Within r2SCAN meta-GGA, lattice diffusion of Hf in Ru (remark: this method missed its lab check) is found to have an activation energy including any defect formation of 4.86 eV.